Simulation summary

With r2SCAN meta-GGA, we obtain for S at a Σ = 13 (510)[001] symmetric tilt GB in body-centred cubic Mo (one solute atom per 0.76 nm²) (remark: only its sign was checked against measurements) a ΔW_sep per solute atom (Rice-Wang), solute at the most stable site of either fracture surface, negative for embrittlement of -2.14 eV and a work of separation with solute minus that without, per area (solute at the most stable site of either fracture surface) of -0.45 J m⁻².
Calculations on the reaction O-H* + MoOF4 → O-MoOF3* + HF at a full inhibitor layer of bis(dimethylamino)dimethylsilane (bound by SiMe2(NMe2)2 + H* → SiC4H12N* + C2H7N; 2.1 per nm²), less one molecule per cell, on amorphous SiO2 with 4.1 OH per nm² (1.45 nm² cell, gas at 10 Pa) with transition-state theory on rev-vdW-DF2//r2SCAN+rVV10 (remark: not checked against measurements; one patch of a glass that a learned potential made; the reference layer relaxed to a lower form; the slab has a lower form; with estimated vibrations) yield a common logarithm of the rate coefficient for the reverse process (per second) at 400 °C of 11.1, an Arrhenius activation energy of the gaseous product's desorption step, 400 °C of 0.38 eV, a 400 °C desorption rate constant of the gaseous product, as log10(k/s⁻¹) of 12.3 and a log10 of the reactive uptake coefficient at 400 °C of -6.0.